Simulation summary

optB88-vdW predicts that Mg4Ge2SnSiN8 in P1 has an energy of mixing ΔE_mix (reference states: Mg2GeSiN4 and Mg2GeSnN4, both in space group Pc) of 0.789 meV/atom.